Computed values

Formula  Functional  Remark  Result
NiSi₂/Si (001) metal-semiconductor junction, with interfacial Sr  r2SCAN with HSE06 band edges  this method failed its lab check  electron barrier height -0.05 eV; hole barrier height 1.17 eV
rhombohedral Bi₄Se₃ (0001)/trigonal Si₃N₄ (101̄0) junction  r2SCAN+rVV10  -  shortest nearest-neighbor distance across the interface 2.16 Å; interface dipole barrier -0.20 eV
In0.1875Al0.8125As/GaAs0.8125Sb0.1875 on GaAs0.8125Sb0.1875(001)  HSE06 with spin–orbit coupling  -  conduction band discontinuity ΔEc (positive if higher in the second layer) -0.348 eV; valence band discontinuity ΔEv (positive if higher in the first layer) -0.687 eV; calculated bandgap of the first layer 1.971 eV; calculated bandgap of the second layer 0.935 eV
apatite Ca₅P₃O₁₂F (112̄0)/rhombohedral InSe (0001) junction  r2SCAN+rVV10  -  work of separation W_sep 0.28 J m-2; shortest nearest-neighbor distance across the interface 2.89 Å; interface dipole barrier -0.22 eV
hexagonal CdS (101̄0)/CaFe2O4-type SrY₂O₄ (100) junction  r2SCAN+rVV10  -  work of separation W_sep 0.53 J m-2; shortest nearest-neighbor distance across the interface 2.15 Å; interface dipole barrier 1.30 eV
P-3m1 Ta2C(01-11) on Fm-3m MgO(100)  r2SCAN+rVV10 with HSE06 band edges  this method failed a lab check: a barrier's change between two metals on one substrate  electron barrier height 3.02 eV; hole barrier height 3.67 eV
cubic AcH₂ (111)/orthorhombic Si₂N₂O (110) junction  r2SCAN+rVV10  this method failed a lab check: work of separation  work of separation W_sep 2.16 J m-2
cubic TiC (100)/zircon-type ZrSiO₄ (110) junction  r2SCAN+rVV10  this method failed a lab check: work of separation  work of separation W_sep 0.92 J m-2
HfIr3 on InAlAs2(001)  DFT (r2SCAN)  -  interfacial energy σ 0.82 J m-2
P6/mmm YSi2(10-10) on I4/mmm MoSi2(001)  r2SCAN+rVV10  -  work of separation W_sep 2.25 J m-2; shortest nearest-neighbor distance across the interface 2.24 Å; Φ(film) − Φ(substrate) -0.03 eV
Pt₂Ga₃/In₂AsP (110) metal-semiconductor junction  DFT (r2SCAN)  -  interfacial energy σ 0.63 J m-2
Ia-3 Sc2O3(100) on Fm-3m SrO(100)  r2SCAN+rVV10 with HSE06 band edges  -  valence band discontinuity ΔEv (positive if higher in the film) -0.96 eV; conduction band discontinuity ΔEc (positive if higher in the film) -0.05 eV